Computed values

compound & space group & method & PBE magnetocrystalline anisotropy field [T] & magnetic hardness parameter κ (PBE) & theoretical limit of the maximum energy product (BH)_max in PBE [kJ/m³] & μ_0M (PBE) [T] \\
\hline
hexagonal MnFeP & P-62m, hexagonal & GGA-PBE & -0.1 & 0.00 & 0 & 1.42 \\